Calculations on vacant O site in a stack of non-crystalline HfO2 between TiN(111) contacts with 5.2×10¹⁴ more O atoms per cm² (in amorphous HfO2, 3.6 Å from the outermost electrode layer at interface 1, site with 4 Hf nearest neighbours, areal density 8.6×10¹³ cm⁻²) with LAK (remark: one site in one model; includes a wider rearrangement of the stack; not checked against measurements) yield a formation energy at the electrode's Fermi level (against O2 molecules) of 5.90 eV, a scavenging energy to move this site's O into the electrode (negative if favourable) (between the electrode's inner atoms) of 7.29 eV, a scavenging energy to move this site's O into the electrode (negative if favourable) (in a vacancy of N that the electrode already has) of 1.11 eV and an energy to move this site's O to the nearer interface (negative if favourable) of -0.03 eV. Calculations on O_i in an m-HfO2(010) stack with Mo(110) electrodes on both sides (d = 1.4 Å from the electrode's outermost plane, interface 2, 9.4×10¹³ cm^-2) with PBEsol (remark: one site in one model; not checked against measurements) yield a formation energy at the electrode's Fermi level (against O2 molecules) of -4.64 eV. Calculations on a V_O defect in the Ti3AlC(001)–a-HfO2–Ti3AlC(001) sandwich (d = 1.8 Å from the electrode's outermost plane, interface 1, 1 Al + 2 Hf coordination, 7.2×10¹³ cm^-2) with LAK (remark: one site in one model; far spins add noise; not checked against measurements) yield a formation energy at the electrode's Fermi level (against O2 molecules) of 5.58 eV, a scavenging energy to move this site's O into the electrode (negative if favourable) (between the electrode's inner atoms) of 1.51 eV, a scavenging energy to move this site's O into the electrode (negative if favourable) (in a vacancy of C that the electrode already has) of 0.12 eV and an energy to move this site's O to the nearer interface (negative if favourable) of 0.87 eV. Calculations on interstitial O in a stack of monoclinic ZrO2(010) between TiN(001) electrodes with 5.5 more O per nm² (2.4 Å inside the electrode from interface 1, 9.2×10¹³ per cm²) with r²SCAN (remark: one site in one model; the defect moves or rebonds away from this site; not checked against measurements) yield a formation energy at the electrode's Fermi level (against O2 molecules) of -0.86 eV. With LAK, we obtain for Mg on Al's site in a stack of amorphous Al2O3 between Mo(110) electrodes with 6.2 more O per nm² (2.5 Å from the electrode's outer plane at interface 1, at a site bonded to 5 O, 8.9×10¹³ per cm²) (remark: one site in one model; not checked against measurements) a formation energy at the electrode's Fermi level (against hcp Mg and fcc Al) of 0.40 eV. Calculations on interstitial N in a stack of orthorhombic Hf0.5Zr0.5O2 between TiN(111) electrodes with 5.6 more O per nm² (d = 1.5 Å from the electrode's outermost plane, interface 1, 6.3×10¹³ cm^-2) with r²SCAN (remark: one site in one model; the defect moves or rebonds away from this site; not checked against measurements) yield a formation energy at the electrode's Fermi level (against N2 molecules) of -2.99 eV. Calculations on the O site occupied by N in a stack of amorphous SiO2 between two Mo(110) contacts with an extra 1.8 O per nm² (d = 1.5 Å from the electrode's outermost plane, interface 1, 2 Mo + 1 Si coordination, 8.9×10¹³ cm^-2) with PBEsol (remark: one site in one model; includes a wider rearrangement of the stack; not checked against measurements) yield a formation energy at the electrode's Fermi level (against N2 molecules and O2 molecules) of 1.81 eV. With LAK, we obtain for interstitial H in a stack of monoclinic HfO2(010) between W(110) electrodes with 5.6 more O per nm² (embedded 3.3 Å in the electrode at interface 1, 9.4×10¹³ cm⁻²) (remark: one site in one model; not checked against measurements) a formation energy at the electrode's Fermi level (against H2 molecules) of 0.97 eV. With r²SCAN, we obtain for H_i in the Ru(0001)-electrode/amorphous SiO2/Ru(0001)-electrode stack with 1.1 nm⁻² of excess O (embedded 3.2 Å in the electrode at interface 2, 10.5×10¹³ cm⁻²) (remark: one site in one model; not checked against measurements) a formation energy at the electrode's Fermi level (against H2 molecules) of 0.32 eV. With LAK, we obtain for oxygen interstitial in an ruthenium(0001)/amorphous HfO2/ruthenium(0001) stack (d = 1.5 Å from the electrode's outermost plane, interface 2, 10.5×10¹³ cm^-2) (remark: one site in one model; far spins add noise; not checked against measurements) a formation energy at the electrode's Fermi level (against O2 molecules) of -3.16 eV. With PBEsol, we obtain for an extra H atom at an interstitial site in a stack of monoclinic HfO2(001) between TaN(001) electrodes (embedded 3.3 Å in the electrode at interface 1, 7.5×10¹³ cm⁻²) (remark: one site in one model; includes a wider rearrangement of the stack; not checked against measurements) a formation energy at the electrode's Fermi level (against H2 molecules) of 0.76 eV. With HSE06, we obtain for La in place of Hf in the W(001)/Hf0.5Zr0.5O2 (orthorhombic)/W(001) heterostructure (2.4 Å from the electrode's outer plane at interface 1, at a site bonded to 6 O, 7.5×10¹³ per cm²) (remark: one site in one model; includes another atom's leaving its site; a hybrid's energy for a metal is a doubtful reference; not checked against measurements) a formation energy at the electrode's Fermi level (against double hcp La and hcp Hf) of -0.65 eV. Calculations on interstitial O in a metal/insulator/metal stack of amorphous Al2O3 between W(110) electrodes, with 6.2 more O per nm² (embedded 3.3 Å in the electrode at interface 1, 8.8×10¹³ cm⁻²) with LAK (remark: one site in one model; not checked against measurements) yield a formation energy at the electrode's Fermi level (against O2 molecules) of 0.79 eV.